First-principles data

With PBEsol ΔSCF on r2SCAN+rVV10 geometries, we obtain for a Si atom (in H3OSi; bonded to 2 H and O, and to 2 O of the surface) of the adsorbed product of the step O-SiH2(NHtBu)* + H2O → O-SiH2(OH)* + tBuNH2 (earlier: SiH2(NHtBu)2 binds at O-H and loses NHtBu as tBuNH2) on hydroxylated m-HfO₂(1̄11) with terminal and bridging OH coverages of 2.3 and 2.3 nm⁻² (coverage = 0.76/nm2) (remark: not checked against measurements; the product may have lower forms) a core-level Si 2p3/2 binding-energy shift (relative to Si bonded to 2 H and 2 N in gaseous SiH2(NHtBu)2) of 0.34 eV.